DFT results

Crystal, Space group, Case, Functional, Remark, Result, measured
Ge5Si3Sn2, No. 8, -, DFT-PBE, -, lattice parameter a 7.155 angstrom; cell length b 4.131 angstrom; unit-cell edge length c 17.11 angstrom, -
NiPtSi2, No. 31, "(100) surface plane, film 7.0 angstroms in thickness", DFT-PBE, -, surface energy 1.58 J/m², -
Ge4SiSn, No. 44, "(100) surface plane, 6.1-Å-thick slab passivated with hydrogen", DFT-PBEsol, -, CBM depth below vacuum 3.55 eV, -
LiO2V, No. 123, -, rev-vdW-DF2, -, N(E) within ~0.4 eV of EF 0.517 states/eV per atom; maximum site-projected spin moment 1.261 μ_B, -
LiS2Y, No. 166, -, HSE06@PBE, -, calculated Eg^dir 4.020 eV, -
Mg2Cd3SeTe4, Cm, "(010) surface, 6.9 Å film", DFT-PBE, -, calculated energy gap 1.83 eV, -
GeRu, No. 221, "neutral V_Ru center, 32-atom supercell, Ru-rich conditions", DFT-r2SCAN, -, defect formation energy 1.44 eV, -
Ge3Ti2Zn3, No. 12, "Li_Zn center (next to 6 Ge, 4 Ti and 2 Zn), sublattice concentration 1/9", DFT-PBEsol, -, energy of substitution -0.03 eV, -
FeGe2PdSr, No. 119, -, MACE-MPA-0 (machine-learned potential), without LO-TO splitting, top zone-centre optical mode 214 1/cm, -
CN2Nb5Ta, No. 8, -, DFT-PBEsol, doubtful: it includes the strain energy of another functional's geometry, alloy formation enthalpy from the P-31m parent compounds Ta6CN2 and Nb6CN2 -2.677 meV per atom, -
MgZnSnSiN4, I-4, -, DFT-PBE, -, lattice parameter a 4.703 angstrom; unit-cell edge length c 8.886 angstrom; density 4.942 g/cm3; mean NN distance 1.890 angstrom; avg. distance from Mg to its 4 NNs 2.113 angstrom; avg. distance from Zn to its 4 NNs 2.068 angstrom, -
Al4As5Ga, No. 82, -, PBE+D3, -, hole eff. mass (directional harmonic avg.) 0.209 mₑ, -
AgBiS, No. 62, "(010) surface plane, film 6.6 angstroms in thickness", DFT-PBEsol, doubtful: it includes the strain energy of another functional's geometry, surface energy 0.19 J/m², -
Hg5S4Te, No. 119, "As_S center (site 2 of 2), with 25% arsenic", optB86b-vdW, -, calculated energy gap between occupied and unoccupied states 0.000 eV, -
K, No. 229, "(110) surface plane, film 7.5 angstroms in thickness", DFT-PBEsol, doubtful: it includes the strain energy of another functional's geometry, surface energy 0.12 J/m², "K (bcc, Im-3m): mean surface energy 0.149 J/m²"
As2In3N, No. 156, "(11-20) surface plane, film 4.0 angstroms in thickness", DFT (LDA), -, CBM depth below vacuum 4.02 eV, -